triclinic LiAgZn2Si2O6(OH)2 [P1] by r2SCAN+D4 -> crystal density 4.16 g/cm³, decomposition energy (negative if stable) 80 meV per atom
monoclinic Cu5TaO6 [C2/m] by r2SCAN+U+rVV10 -> formation energy from the elements -1.36 eV/atom
tetragonal Be2SiC2 [P-4m2], interstitial H by a hydrogen-like model (on r2SCAN's band mass) (remark: a hydrogen-like estimate) -> donor energy level below the bottom of the conduction band 0.02 eV, deepest defect energy level (above the VBM or below the CBM, whichever is closer) 0.02 eV
monoclinic Ba6Ge14OsSi9O54 [Pm] by r2SCAN meta-GGA -> net magnetic moment μ 0.00 μB/atom